anatase TiO2 (I41/amd), Cu on Ti's site, charge 0, spin 3/2, about C2v symmetry, nucleus: Ti with 6 O at 1.81 to 2.10 Å, 3.15 Å from the atom with the most spin, mean of 2 alike / DD-PBE0 on HSE06 geometries (remark: not checked against measurements; a lower, rearranged state exists) / ⁴⁷Ti QCC 18.0 MHz